[scalar-relativistic MP2] Sn + I system (two neutral atoms in free space), energies in the center-of-mass system, classical scattering by the repulsive branch of the lowest state identified (remark: not checked against measurements): momentum-transport cross section for collisions at 100 eV = 5.80 Å², momentum-transport cross section for collisions at 300 eV = 3.73 Å²
[scalar-relativistic MP2] P + Te system (two neutral atoms in free space), energies in the center-of-mass system, classical scattering by the repulsive branch of the lowest state identified (remark: not checked against measurements): momentum-transport cross section for collisions at 100 eV = 4.34 Å², momentum-transport cross section for collisions at 300 eV = 2.55 Å², momentum-transport cross section for collisions at 1000 eV = 1.31 Å²